Computed values

substrate-free ultrathin film of anatase-type TiO2 (parent space group I41/amd, (112) orientation, 6 cation layers), adsorbate: O as peroxide, atoms added per face per cell: 1, cell area: 29 Å² | r²SCAN+rVV10 (remark: not checked against measurements) | surface excess stress parallel to the cell edge of length 5.34 Å (positive values indicate tension) -0.63 N/m | in-plane surface stress normal to the 5.34 Å lattice vector (positive = tensile) -0.59 N/m | absolute shear surface stress along the 5.34 Å lattice vector 0.00 N/m